We ran DFT-PBE on Nb3CS2 (P-3m1) (at 9 GPa) and found that its DOS within ~0.4 eV of EF is 0.666 states/eV per atom.